First-principles data

r²SCAN predicts that Ca2Ni4GeSi3 (P-4m2) has a silicon 3p occupation number per atom of 3.3 and an occupied Si 3p band centre relative to EF of -3.35 eV.
r2SCAN+rVV10 predicts that NbIBrCl2 (Immm) has an abs(CQ) for I of 516 MHz, a frequency of the uppermost I NQR line of 155 MHz, an EFG Vzz (Br) of -22.8 ×10²¹ V/m², a (Vxx − Vyy)/Vzz at the Br site of 0.59, an abs(CQ) for Br of 170 MHz and a frequency of the uppermost Br NQR line of 90.0 MHz.